r²SCAN gives tetragonal LaNiRuGe2 (space group I-4m2, tetragonal) a nearest neighbours (Ni–Ge) of 2.41 Å, a nearest neighbours (Ru–Ge) of 2.41 Å and a nearest neighbours (La–Ge) of 3.23 Å.